Compound; Space group; Method; Remark; Result
Zr₃SiC; Cmcm, #63; r²SCAN; -; "intermediate-to-maximum principal plasma frequency ratio 0.60; total solar absorptance of a smooth, flat surface 50 %; daylight transmittance at a film thickness of 10 nm 29 %; plasmonic quality factor −ε1/ε2 at 633 nm 0.00; 633 nm reflectivity 44 %; polarised reflectance contrast ΔR at 633 nm 4 points"
hafnium gallium nitride (Hf₃GaN); Cmcm, #63; r²SCAN; -; "intermediate-to-maximum principal plasma frequency ratio 0.60; total solar absorptance of a smooth, flat surface 48 %; daylight transmittance at a film thickness of 200 nm 0.00 %; plasmonic quality factor −ε1/ε2 at 555 nm 0.00; 555 nm reflectivity 49 %; polarised reflectance contrast ΔR at 555 nm 4 points"
Sb3AsTe2; C2/c; r2SCAN+rVV10; -; "intermediate-to-maximum principal plasma frequency ratio 0.84; total solar absorptance of a smooth, flat surface 10 %; daylight transmittance at a film thickness of 200 nm 0.00 %; plasmonic quality factor −ε1/ε2 at 555 nm 2.72; 555 nm reflectivity 88 %; polarised reflectance contrast ΔR at 555 nm 1 points"
lanthanum copper germanide (La₃Cu₂Ge₄); C2/m, #12; r²SCAN; -; "intermediate-to-maximum principal plasma frequency ratio 0.92; total solar absorptance of a smooth, flat surface 51 %; daylight transmittance at a film thickness of 10 nm 31 %; plasmonic quality factor −ε1/ε2 at 633 nm 0.00; 633 nm reflectivity 47 %; polarised reflectance contrast ΔR at 633 nm 10 points"
Nb3P; P42/n; r²SCAN; -; "intermediate-to-maximum principal plasma frequency ratio 0.98; total solar absorptance of a smooth, flat surface 38 %; daylight transmittance at a film thickness of 10 nm 17 %; plasmonic quality factor −ε1/ε2 at 633 nm 0.01; 633 nm reflectivity 59 %; polarised reflectance contrast ΔR at 633 nm 0 points"
La₄Co₂Sn₅ intermetallic; C2/m, #12; r²SCAN; -; "intermediate-to-maximum principal plasma frequency ratio 0.77; total solar absorptance of a smooth, flat surface 49 %; daylight transmittance at a film thickness of 200 nm 0.00 %; plasmonic quality factor −ε1/ε2 at 555 nm 0.00; 555 nm reflectivity 49 %; polarised reflectance contrast ΔR at 555 nm 8 points"
WRu₃ intermetallic; P6₃/mmc, #194; r²SCAN; -; "intermediate-to-maximum principal plasma frequency ratio 0.72; total solar absorptance of a smooth, flat surface 34 %; daylight transmittance at a film thickness of 10 nm 10 %; plasmonic quality factor −ε1/ε2 at 633 nm 0.00; 633 nm reflectivity 60 %; polarised reflectance contrast ΔR at 633 nm 1 points"
chromium vanadium oxide (Cr₂VO₆); P4₂/mnm, #136; r²SCAN; only rough, in a semimetal; intermediate-to-maximum principal plasma frequency ratio 1
LiY₄Al₃ intermetallic; Im3̄m, #229; r²SCAN; -; "intermediate-to-maximum principal plasma frequency ratio 1; total solar absorptance of a smooth, flat surface 48 %; daylight transmittance at a film thickness of 10 nm 23 %; plasmonic quality factor −ε1/ε2 at 633 nm 0.04; 633 nm reflectivity 58 %; polarised reflectance contrast ΔR at 633 nm 0 points"
hafnium titanium zinc nitride (HfTiZnN); P6₃mc, #186; r²SCAN; -; "intermediate-to-maximum principal plasma frequency ratio 1; total solar absorptance of a smooth, flat surface 45 %; daylight transmittance at a film thickness of 200 nm 0.00 %; plasmonic quality factor −ε1/ε2 at 555 nm 0.00; 555 nm reflectivity 49 %; polarised reflectance contrast ΔR at 555 nm 3 points"
Ni4Ge3Si; P21/m; r²SCAN; -; "intermediate-to-maximum principal plasma frequency ratio 0.99; total solar absorptance of a smooth, flat surface 44 %; daylight transmittance at a film thickness of 10 nm 21 %; plasmonic quality factor −ε1/ε2 at 800 nm 0.00; 800 nm reflectivity 51 %; polarised reflectance contrast ΔR at 800 nm 11 points"
Y4Ni3Al16; P4/mmm; r²SCAN; -; "intermediate-to-maximum principal plasma frequency ratio 1; total solar absorptance of a smooth, flat surface 42 %; daylight transmittance at a film thickness of 10 nm 16 %; plasmonic quality factor −ε1/ε2 at 633 nm 0.00; 633 nm reflectivity 55 %; polarised reflectance contrast ΔR at 633 nm 0 points"
manganese nickel arsenide (MnNi₅As); P4/mmm, #123; r²SCAN; -; "intermediate-to-maximum principal plasma frequency ratio 0.85; total solar absorptance of a smooth, flat surface 38 %; plasmonic quality factor −ε1/ε2 at 1064 nm 0.00; 1064 nm reflectivity 63 %; polarised reflectance contrast ΔR at 1064 nm 7 points"
lead nickel indium oxide (PbNi₂InO₆); R3, #146; r²SCAN; -; "intermediate-to-maximum principal plasma frequency ratio 0.87; total solar absorptance of a smooth, flat surface 75 %; daylight transmittance at a film thickness of 200 nm 1 %; plasmonic quality factor −ε1/ε2 at 555 nm 0.00; 555 nm reflectivity 26 %; polarised reflectance contrast ΔR at 555 nm 8 points"
lanthanum platinum germanide (LaPt₄Ge₁₂); Im3̄, #204; r²SCAN; -; "intermediate-to-maximum principal plasma frequency ratio 1; total solar absorptance of a smooth, flat surface 40 %; daylight transmittance at a film thickness of 10 nm 24 %; plasmonic quality factor −ε1/ε2 at 633 nm 0.00; 633 nm reflectivity 45 %; polarised reflectance contrast ΔR at 633 nm 0 points"
titanium chromium carbide (TiCrC₂); R3̄m, #166; r²SCAN; -; "intermediate-to-maximum principal plasma frequency ratio 0.92; total solar absorptance of a smooth, flat surface 48 %; daylight transmittance at a film thickness of 10 nm 21 %; plasmonic quality factor −ε1/ε2 at 633 nm 0.00; 633 nm reflectivity 47 %; polarised reflectance contrast ΔR at 633 nm 4 points"
yttrium cobalt silicide (YCo₉Si₂); I4₁/amd, #141; r²SCAN; -; "intermediate-to-maximum principal plasma frequency ratio 0.97; total solar absorptance of a smooth, flat surface 36 %; daylight transmittance at a film thickness of 10 nm 18 %; plasmonic quality factor −ε1/ε2 at 633 nm 0.15; 633 nm reflectivity 61 %; polarised reflectance contrast ΔR at 633 nm 1 points"
tungsten silicide (WSi); P2₁3, #198; r²SCAN; -; "intermediate-to-maximum principal plasma frequency ratio 1; total solar absorptance of a smooth, flat surface 47 %; daylight transmittance at a film thickness of 10 nm 40 %; plasmonic quality factor −ε1/ε2 at 250 nm 0.00; 250 nm reflectivity 39 %; polarised reflectance contrast ΔR at 250 nm 0 points"
keithconnite (Pd₂₀Te₇); -; r²SCAN; -; "intermediate-to-maximum principal plasma frequency ratio 0.82; total solar absorptance of a smooth, flat surface 43 %; daylight transmittance at a film thickness of 10 nm 28 %; plasmonic quality factor −ε1/ε2 at 633 nm 0.16; 633 nm reflectivity 55 %; polarised reflectance contrast ΔR at 633 nm 8 points"
2H-tantalum(IV) telluride; -; r²SCAN; -; "intermediate-to-maximum principal plasma frequency ratio 1; total solar absorptance of a smooth, flat surface 66 %; daylight transmittance at a film thickness of 10 nm 44 %; plasmonic quality factor −ε1/ε2 at 633 nm 0.00; 633 nm reflectivity 34 %; polarised reflectance contrast ΔR at 633 nm 7 points"
hafnium titanium antimonide (HfTiSb); I4/mmm, #139; r²SCAN; -; "intermediate-to-maximum principal plasma frequency ratio 1; total solar absorptance of a smooth, flat surface 46 %; daylight transmittance at a film thickness of 10 nm 27 %; plasmonic quality factor −ε1/ε2 at 633 nm 0.00; 633 nm reflectivity 51 %; polarised reflectance contrast ΔR at 633 nm 4 points"
Ho₂HgPb₃ intermetallic; Amm2, #38; r²SCAN; -; "intermediate-to-maximum principal plasma frequency ratio 0.76; total solar absorptance of a smooth, flat surface 34 %; daylight transmittance at a film thickness of 10 nm 23 %; plasmonic quality factor −ε1/ε2 at 633 nm 0.39; 633 nm reflectivity 61 %; polarised reflectance contrast ΔR at 633 nm 9 points"
Sr₃YIr₈ intermetallic; P4̄m2, #115; r²SCAN; -; "intermediate-to-maximum principal plasma frequency ratio 1; total solar absorptance of a smooth, flat surface 33 %; daylight transmittance at a film thickness of 10 nm 16 %; plasmonic quality factor −ε1/ε2 at 633 nm 0.47; 633 nm reflectivity 70 %; polarised reflectance contrast ΔR at 633 nm 1 points"
Ti₂Nb₅Mo₄ intermetallic; C2/m, #12; r²SCAN; -; "intermediate-to-maximum principal plasma frequency ratio 0.79; total solar absorptance of a smooth, flat surface 33 %; daylight transmittance at a film thickness of 200 nm 0.00 %; plasmonic quality factor −ε1/ε2 at 555 nm 0.13; 555 nm reflectivity 60 %; polarised reflectance contrast ΔR at 555 nm 3 points"